Within r2SCAN+rVV10, the reaction O-[C4H12NSi]* + Mo(NtBu)2(NMe2)2 → O-Mo(NtBu)2(NMe2)* + [C4H12NSi]NMe2 (Mo(NtBu)2(NMe2)2 = bis(tert-butylimido)bis(dimethylamido)molybdenum) at a full inhibitor layer of bis(dimethylamino)dimethylsilane (bound by SiMe2(NMe2)2 + H* → SiC4H12N* + C2H7N; 2.1 per nm²) on amorphous SiO2 with 4.1 OH per nm² (1.45 nm² cell) (remark: not checked against measurements; from a constrained structure, not a true saddle; one patch of a glass that a learned potential made; the slab has a lower form) is found to have a transition-state energy relative to the separated reactants of 1.26 eV and a reaction barrier from the adsorbed state of 2.05 eV.